First-principles data

Formula	Space group	Case	Theory	H$_{2}$O adsorption energy using the regularized-restored SCAN (r²SCAN) functional [eV]	NH$_{3}$ adsorption energy using the regularized-restored SCAN (r²SCAN) functional [eV]	r²SCAN relative adsorption energy ΔΔE_ads(H$_{2}$O − NH$_{3}$) [eV]
CuAg	P4/mmm	(101) face, slab: large	r²SCAN	-0.31	-0.59	0.285